Calculated properties

According to DFT-HSE06, MnNiPdS₆ (No. 149) (remark: not the ground state; doubtful: it includes the strain energy of another functional's geometry) has a formation energy of -0.32 eV per atom.
According to BLYP, Al₂Ga₂N₃P (No. 8) (remark: doubtful: it includes the strain energy of another functional's geometry) has a formation energy of -0.61 eV per atom.
At the SevenNet-l3i5 (machine-learned potential) level, TiW₂ (No. 227) shows a formation energy of -0.02 eV per atom.
At the PET-OMat-S (machine-learned potential) level, InNSc₂ (No. 194) shows a formation energy of -1.21 eV per atom.